[DFT-r2SCAN] As4Zn in #14: maximum ρλ over the transport axes = 505 ×10⁻¹⁶ Ω m²
[DFT-r2SCAN] Pd2Au3Sn8 in P2/m: maximum ρλ over the transport axes = 22.6 ×10⁻¹⁶ Ω m²
[DFT-r2SCAN] IrMg3Pt2Y3 in #189: maximum ρλ over the transport axes = 36.4 ×10⁻¹⁶ Ω m²
[DFT-r2SCAN] ordered Hf1.5Zr0.5Ni in #42: maximum ρλ over the transport axes = 24.8 ×10⁻¹⁶ Ω m²
[DFT-r2SCAN] Ag5CaY4 in #123: maximum ρλ over the transport axes = 19.5 ×10⁻¹⁶ Ω m²
[DFT-r2SCAN] Y5Pd2Ga4 in Pbam: maximum ρλ over the transport axes = 50.2 ×10⁻¹⁶ Ω m²
[DFT-r2SCAN] Ga2Sr3Zn4 in #12: maximum ρλ over the transport axes = 27.8 ×10⁻¹⁶ Ω m²
[DFT-r2SCAN] AuLa2Pt3Sn4 in #115: maximum ρλ over the transport axes = 22.9 ×10⁻¹⁶ Ω m²
[DFT-r2SCAN] Ga2La4O in #139: maximum ρλ over the transport axes = 34.9 ×10⁻¹⁶ Ω m²
[DFT-r2SCAN] Pd4Sn in #43: maximum ρλ over the transport axes = 14.0 ×10⁻¹⁶ Ω m²
[DFT-r2SCAN] AlSc3Zn2 in #65: maximum ρλ over the transport axes = 19.6 ×10⁻¹⁶ Ω m²
[DFT-r2SCAN] Ga2LaPt2 in #139: maximum ρλ over the transport axes = 10.7 ×10⁻¹⁶ Ω m²
[DFT-r2SCAN] Ti2Ta3Nb2 in C2/m: maximum ρλ over the transport axes = 8.16 ×10⁻¹⁶ Ω m²
[r²SCAN+rVV10] Bi8La4Rh3 in #115: maximum ρλ over the transport axes = 112 ×10⁻¹⁶ Ω m², current spin polarisation P = 16 %
[DFT-r2SCAN] Zr2As in I4/mmm: maximum ρλ over the transport axes = 25.3 ×10⁻¹⁶ Ω m²
[DFT-r2SCAN] Sc2TiZr4 in #160: maximum ρλ over the transport axes = 35.1 ×10⁻¹⁶ Ω m², current spin polarisation P = -3 %